Simulation summary

1. amorphous InGaZnO$_4$ quenched at 270 K/ps, Zn atom (bonded to 4 O; 3.83 Å from the defect) at interstitial H (charge -1; as H on metal; nearest metals Zn at 1.7 Å, Zn at 1.7 Å, Zn at 2.4 Å, Zn at 2.5 Å and Zn at 3.0 Å): r2SCAN (remark: such values missed their lab check; a learned potential made the glass; usually not the lowest form at this charge) zinc-67 quadrupolar coupling C_Q 24.5 MHz, quadrupolar asymmetry parameter η$_Q$ 0.72